Simulation summary

Task: estimate the r2SCAN result for PdHfO₄ [Cmmm].
Answer: ρ 8.31 g/cm^3 and energy of cohesion 5.69 eV per atom

Q: What does r2SCAN+rVV10 give for Ta₂AsTe [P-6m2]?
A: The ρ is 12.25 g/cm^3, the energy relative to competing phases is 260 meV per atom, the energy of cohesion is 5.82 eV per atom and the DOS at E_F is 0.56 per eV per atom.

Task: estimate the r2SCAN result for Ta₄CN [P-3m1].
Answer: ρ 15.28 g/cm^3, energy relative to competing phases 58 meV per atom, energy of cohesion 8.19 eV per atom and DOS at E_F 0.38 per eV per atom

Task: estimate the r2SCAN result for ZnTeO3 [Pnma].
Answer: ρ 6.54 g/cm^3, energy relative to competing phases 65 meV per atom and energy of cohesion 3.71 eV per atom
As measured, ZnTeO3 (Pbca) has a density of 5.31 g/cm³ (experimental, not X-ray density).

Task: estimate the r2SCAN+rVV10 result for Cs3BaBi4O12 [Im-3m].
Answer: ρ 8.19 g/cm^3, energy of cohesion 3.92 eV per atom and DOS at E_F 0.065 per eV per atom

Q: What does r2SCAN give for NiCd₂ [Cmcm]?
A: The ρ is 8.96 g/cm^3, the energy relative to competing phases is 78 meV per atom, the energy of cohesion is 2.21 eV per atom and the DOS at E_F is 0.39 per eV per atom.

Q: What does r2SCAN give for chalcopyrite BeSiAs₂ [I-42d]?
A: The ρ is 4.09 g/cm^3, the energy relative to competing phases is -116 meV per atom and the energy of cohesion is 3.84 eV per atom.

Task: estimate the r2SCAN result for Cu₆Be₂Si₃ [Ibam].
Answer: ρ 6.31 g/cm^3, energy relative to competing phases 205 meV per atom, energy of cohesion 3.97 eV per atom and DOS at E_F 0.23 per eV per atom

Task: estimate the r2SCAN result for trititanium pentoxide (Ti₃O₅) [C2/m].
Answer: ρ 4.36 g/cm^3, energy relative to competing phases 22 meV per atom, energy of cohesion 6.74 eV per atom and DOS at E_F 0.37 per eV per atom
In the lab, Ti3O5 (monoclinic, C2/m) shows a density of 4.24 g/cm³ (theoretical density) and a cohesive energy of 6.5978 eV per atom (0 K).

Q: What does r2SCAN+rVV10 give for arsenic triselenide (As₂Se₃) [Pnma]?
A: The ρ is 5.15 g/cm^3, the energy relative to competing phases is 34 meV per atom and the energy of cohesion is 2.95 eV per atom.
In the lab, As2Se3 (amorphous) shows a density of 4.63 g/cm³. In the lab, As2Se3 (phase not stated) shows a cohesive energy of 2.93 eV per atom (heats of formation).

Task: estimate the r2SCAN result for Y₂SnS₅ [Imm2].
Answer: ρ 3.59 g/cm^3, energy relative to competing phases 39 meV per atom and energy of cohesion 4.93 eV per atom

Q: What does r2SCAN+U give for Na₂V₃O₇ [P-31c]?
A: The ρ is 3.18 g/cm^3 and the energy relative to competing phases is 14 meV per atom.